SnSi (I-4m2, tetragonal) was studied in DFT-PBE, where its formation enthalpy equals 0.36 eV per atom.
Within optB86b-vdW, SnPtS4 (P2/m, monoclinic) (remark: doubtful: it includes the strain energy of another functional's geometry) is found to have a formation enthalpy of -0.55 eV per atom.
AlInPAs (Pm, monoclinic) was studied in SCAN (remark: doubtful: it includes the strain energy of another functional's geometry), where its formation enthalpy equals -0.50 eV per atom.
Within DFT (LDA), Mo3Ru3Co (R3m, rhombohedral) (remark: doubtful: it includes the strain energy of another functional's geometry) is found to have a formation enthalpy of 0.18 eV per atom.
In3NAsSb (Cm, monoclinic) was studied in vdW-DF, where its formation enthalpy equals 0.03 eV per atom.
Within PET-OMat-S (machine-learned potential), Fe2Co (Fmmm) is found to have a formation enthalpy of -0.01 eV per atom.
TaNb2N3 (P-6m2, hexagonal) was studied in DFT-PBEsol, where its formation enthalpy equals -1.33 eV per atom.
Na2SeO4 (Fddd) was studied in DFT (LDA), where its formation enthalpy equals -1.60 eV per atom. Experimentally, it has a formation enthalpy of -258 kcal/mol (298 K).
Within DFT-PBE, CoCu2 (C2/m, monoclinic) (remark: doubtful: it includes the strain energy of another functional's geometry) is found to have a formation enthalpy of 0.14 eV per atom.
An ultrathin sheet of 2H-LaBr2 (thickness 1 layer) was studied in PET-OMat-S (machine-learned potential) (remark: doubtful: it includes the strain energy of another functional's geometry), where its formation enthalpy equals -1.94 eV per atom.
BaHfS3 (P3m1, trigonal) was studied in DFT-PBE (remark: doubtful: it includes the strain energy of another functional's geometry), where its formation enthalpy equals -1.56 eV per atom.
Sc3HfZr2FeTe2 (Pm) was studied in DFT-PBE (remark: doubtful), where its formation enthalpy equals -0.57 eV per atom.
GaIn3As4 (R3m, rhombohedral) was studied in DFT-PBE, where its formation enthalpy equals -0.25 eV per atom.
Ge3Sb2SeS2Te3 (Cm) was studied in DFT-PBEsol, where its formation enthalpy equals -0.12 eV per atom.
CsSrCl3 (Cmcm) was studied in DFT-PBEsol, where its formation enthalpy equals -2.36 eV per atom.
NaCuHf2Se5 (Cmcm, orthorhombic) was studied in DFT-PBE, where its formation enthalpy equals -1.17 eV per atom.